Formula; System; Functional; Remark; log10 of the rate coefficient in s⁻¹ for crossing the barrier out of the adsorbed state at 300 °C; log10 of the rate coefficient in s⁻¹ for crossing the barrier out of the adsorbed state at 400 °C
α-cristobalite SiO2(101) with 4.9 single silanols per nm²; reaction O-H* + BCl3 → O-BCl2* + HCl (first ligand exchange), 1.63 nm² cell; transition-state theory on r²SCAN+rVV10; "this method missed its lab check on barriers; a lower path may exist; other bonds change too"; 9.2; 9.7